Computed values

RPBE//rev-vdW-DF2 predicts that the reaction SiHF* → SiH* + F* on Co/Si-terminated CoSi2(110) has an activation barrier from the adsorbed reactant of 0.69 eV.
LAK with a full core hole on r²SCAN geometries gives an O atom (of a hydroxyl; neighbours Zn at 2.03 Å (which has 3 O), In at 2.23 Å (6 O); H at 0.985 Å; 0.98 Å from the defect) at interstitial H (charge +1; as a hydroxyl; nearest metals Zn at 2.4 Å, In at 2.6 Å, Zn at 2.8 Å, Ga at 3.2 Å and Ga at 3.4 Å) in amorphous phase of In-Ga-Zn-O with 3:2:1 cation stoichiometry (remark: such values missed their lab check; a learned potential made the glass) a shift of the onset of the O K-edge absorption (relative to the same atom without the defect) of 1.19 eV and a shift of the centroid of the O K-edge absorption (relative to the same atom without the defect) of 0.50 eV.
RPBE at r²SCAN's lattice gives the Be_Ga–Se_As center in zinc-blende GaAs (charge 0, C3v symmetry, local vibrational mode: the highest of 2, 2-fold degenerate) a harmonic wavenumber (64-site cell, one k-point) of 515 cm-1.
r²SCAN+rVV10 gives W-for-Si substitutional defect at the coincidence heterointerface between C54 TiSi₂(001) and two stacked graphene sheets (one solute atom per 0.59 nm², matched at 1:4 surface cells, rotated by 0.1°, graphene strained by -2.8% and -3.4%, with a the shortest axis and c the longest) (remark: not checked against measurements; an idealized interface, with no sites tried inside the graphene; may depend strongly on the coverage; the fracture surfaces are metastable) a free-surface segregation energy from a substitutional site in bulk TiSi2 (negative if bound) (solute on the TiSi2 fracture surface) of -1.98 eV.
r²SCAN-D4//ωB97X-D3(BJ) gives the gas-phase protolysis MoHCp2F + HF → MoCp2F2 + H2 (remark: the same calculation in ωB97M-V missed its lab check on transition metals' reaction enthalpies) a reaction enthalpy at 298 K of -31.7 kJ/mol.
rev-vdW-DF2 with HSE06 band edges gives Ni_Al in ordered Ga₀.₇₅Al₀.₂₅P (space group P4̄3m) (an ordered alloy, with the pure elements as reservoirs) (remark: not checked against measurements) a formation energy with Fermi level in mid gap of 2.00 eV and a most stable charge with Fermi level in mid gap of -1 e.
DD-RSH-CAM gives Pd_La in cubic La₂O₃ (on the 8a site with 6 O neighbours at a mean 2.45 Å) a distance from the Pd atom to its nearest neighbour, O (charge -2) of 2.12 Å, a displacement of the Pd atom from the lattice site (charge -2) of 1.22 Å, a distance from the Pd atom to its nearest neighbour, O (charge -3) of 2.09 Å and a displacement of the Pd atom from the lattice site (charge -3) of 1.48 Å.
detailed balance with unit sticking on r²SCAN+rVV10//rev-vdW-DF2 predicts that Ti(CH3)2Cp2 adsorbed on Si/Ti-terminated Ti5Si3(0001) (remark: the same calculation in rev-vdW-DF2 missed its lab check on binding energies; run without spin, with rev-vdW-DF2's change with spin added; the program warned about an electronic state) has a log10 of the desorption rate constant in s⁻¹ (200 °C) of -2.3, a log10 of the desorption rate constant in s⁻¹ (300 °C) of 1.3 and a log10 of the desorption rate constant in s⁻¹ (400 °C) of 3.7.
r²SCAN+rVV10 predicts that one H atom on free-standing pristine monolayer 1H-MoS2 (where it lands) has a harmonic wavenumber of the guest with the sheet held still (highest mode) of 2138 cm-1, a harmonic wavenumber of the guest with the sheet held still (2nd highest mode) of 638 cm-1 and a harmonic wavenumber of the guest with the sheet held still (3rd highest mode) of 570 cm-1.
HSE06 hybrid DFT predicts that Li_B in h-BN (space group P6₃/mmc) has a distance from the Li atom to its nearest neighbour, N (charge +1) of 1.95 Å and a displacement of the Li atom from the lattice site (charge +1) of 1.28 Å.
G₀W₀@r²SCAN + r²SCAN+rVV10 relaxation energies gives P_Al in ordered Ga₀.₅Al₀.₅Sb (space group P4̄m2) (an ordered alloy) (remark: spin-orbit coupling matters here, and is left out; not converged with the cell's size; not checked against measurements) a transition level above valence band (+2/+1) of 0.36 eV and a transition level above valence band (+1/0) of 0.74 eV.
r2SCAN meta-GGA predicts that an O atom (bonded to 4 Zn; 3.96 Å from the defect) at interstitial H (charge +1; as a hydroxyl; nearest metals Ga at 2.4 Å, Zn at 2.5 Å, Zn at 2.6 Å, Zn at 2.8 Å and Ga at 2.9 Å) in amorphous Ga-Zn oxide (Ga:Zn = 1:2) (remark: not checked against measurements; a learned potential made the glass; includes a lasting rearrangement of the glass; without the cell's charged background, about 0.2 eV higher per unit of positive charge; with the core hole its sign may differ) has an initial-state O 1s binding-energy shift (relative to its element's mean in the defect-free film) of 0.39 eV and an initial-state O 1s binding-energy shift (relative to the same atom without the defect) of 0.29 eV.
r²SCAN+rVV10 gives a gain peak (mostly the bend of CH bonded to two C and Hf) in the infrared difference spectrum (after less before, reacting groups only, field normal to the surface, 20 cm-1 line width) of the step O-H* + Hf(MeCp)2Me(OMe) → O-Hf(MeCp)2Me* + MeOH on α-cristobalite SiO₂(101) with a single-silanol density of 4.9 nm⁻² (1.6 nm² cell) (remark: such values missed their lab check in r2SCAN+rVV10; the product may have lower forms) a harmonic wavenumber of 1255 cm-1.
r²SCAN+rVV10 gives wurtzite-type Zn₀.₆₇Mg₀.₃₃O substituted with sodium on 8.33% of the cation sites and compensating oxygen vacancies on 4.17% of the oxygen sites (stress-free, one quasi-random Zn28Mg16Na4O46 cell) an effective coordination number of Zn of 3.9, a mean bond length of Zn of 1.967 Å, an effective coordination number of Mg of 3.9, a mean bond length of Mg of 1.959 Å, an effective coordination number of Na of 3.1 and a mean bond length of Na of 2.187 Å.
DD-PBE0 on HSE06 geometries predicts that a defect pair of Ga at the Si position and vanadium at the Si position in 4H-SiC (space group P6₃mc) (4H polytype, charge -1, spin 1/2, on the hexagonal site of Si and the quasi-cubic site of Si, about Cs symmetry, nucleus: C with 2 Si at 1.84 Å, 1 V at 1.92 Å and 1 Ga at 2.02 Å, 1.92 Å from the atom with the most spin) has an isotropic ¹³C hyperfine coupling a of -20.9 MHz, an axial ¹³C hyperfine coupling b (A∥ = a + 2b) of -2.01 MHz and a net spin on the atom (in its Voronoi cell) of -0.022 electrons.
r²SCAN molecular dynamics gives the recoil ejection of WO from the surface of initially bare W(110), then modified (added O: 4.7 per nm²) (kick along the outward normal to the group WO as a whole with ligands that it shared with its neighbours, which has 10 W-W, 1 W-O and 2 O-W bonds to the surface and whose W lies 1.15 Å below the highest atom, 0.85 nm² cell at 0 K, one trajectory after a recoil of 16.07 eV, the departing fragment being the kicked atoms with any ligands that hung on them, less any that have broken away) a force pulling the departing fragment back (at 133.54 fs) of 0.66 eV/Å, a force pulling the departing fragment back (at 166.64 fs) of 2.44 eV/Å and a force pulling the departing fragment back (at 207.06 fs) of 1.54 eV/Å.
rev-vdW-DF2 gives the band of the symmetric Ru-O stretch of O bonded to C and two Ru (mixed with the skeletal bend at Ru bonded to O and 9 Ru; one mode per cell) at the reacting site after the step OMe* → H2C=O* + H* (earlier: OMe is adsorbed alone) on clean Ru(0001) surface (1.0 nm² cell) (remark: not checked against measurements; the product may have lower forms) an infrared intensity (per cell, field normal to the surface) of 2.0 km/mol.
DFT (PBEsol) predicts that NbN (space group Fm3̄m) (in shear on (110) along [001], other stresses relaxed) (remark: in r2SCAN the structure is unstable, or nearly so, even before it's strained) has a true shear stress (at 17.5% shear strain) of 11.6 GPa, a true shear stress (at 21% shear strain) of 13.7 GPa, a true shear stress (at 24.5% shear strain) of 17.1 GPa, a true shear stress (at 28% shear strain) of 21.4 GPa, a true shear stress (at 31.5% shear strain) of 27.0 GPa and a true shear stress (at 35% shear strain) of 33.5 GPa.
RPBE//rev-vdW-DF2 predicts that the reaction CH2C* → CHC* + H* on Al-terminated NiAl(100) has an activation barrier from the adsorbed reactant of 1.01 eV.
binary-encounter-Bethe (BEB) theory on Hartree-Fock orbitals with an ωB97M-V threshold gives gaseous ZnMeI (name: iodo(methyl)zinc) (remark: this method missed its lab check) a peak total electron-impact ionization cross section of 11.3 Å².
LC-ωPBE-D3(BJ)/SMD//B3LYP-D4 gives aqueous-phase Sn–O bond cleavage of Sn(OH)₃–OIn(OH)₂(H₂O) by the OH⁻ anion (IGZO/ITO-type cluster model of an oxide of In, Ga, Zn or Sn) (3 further explicit waters, etchant at 1 mol/L, hydrolysis) (remark: this method missed its lab check; the metal has fewer neighbors than in many solids, so may react far more easily than its film; the metal may hold too few waters; ωB97M-V's barriers on metals are below measured ones; forms with a further bridge, which can be much lower, were left out) a Gibbs energy barrier at 25 °C (largest rise from the reactants or any minimum reached first) of 48.3 kJ/mol and a log10 of the Eyring rate per bond in s⁻¹ (25 °C, 1 mol/L of etchant) of 4.3.
rev-vdW-DF2//r²SCAN+rVV10 gives MoCl₅ on hydroxylated bixbyite Y₂O₃(111) with 3.1 bridging OH per nm² (coverage 0.52 per nm², intact) (remark: not checked against measurements; at best metastable, as a reacted form is lower in r2SCAN+rVV10; a bond of the surface opens) an adsorption energy (negative if bound) of -3.49 eV.
r²SCAN + spin-orbit coupling + a Boltzmann size-effect model gives YCoSi₂ (space group Cmcm) (averaged over orientations, single crystal with fully diffuse surfaces) (remark: not checked against measurements; its bulk resistivity comes from a calculation that missed its lab check) a thin-film resistivity at 295 K (5 nm thick) of 56.8 μΩ cm, a thin-film resistivity at 295 K (10 nm thick) of 46.9 μΩ cm, a thin-film resistivity at 295 K (20 nm thick) of 41.9 μΩ cm and a thin-film resistivity at 295 K (50 nm thick) of 39.2 μΩ cm.
DFT (PBEsol) gives the antipolar Pbca phase of Hf₀.₅Zr₀.₅O₂ with Y substituted on 12.5% of the cation sites and 3.12% of the O sites vacant for charge compensation (clamped to the polar phase's (111) plane at +2% biaxial strain, in its own lowest orientation, one quasi-random Hf14Zr14Y4O62 cell) (remark: not checked against measurements) a theoretical band gap (counting any defect levels) of 3.8 eV.